First-principles data

When monoclinic ordered In0.5Ga0.5P0.5Sb0.5 [Cm] is calculated with r2SCAN (remark: doubtful: the gap is so narrow that the bands may be crossed or inverted), the calculated energy band gap is 0.02 eV.